Simulation summary

GeHfSiTi [Pm] was studied in PET-MAD-S 1.6 (machine-learned potential), where its volume equals 16.5 A^3/atom.
Within PET-OMAD-S (machine-learned potential), AlAs₂GaIn₂Sb₂ [Pm] (1 + 1 superlattice) is found to have a volume of 28.5 A^3/atom.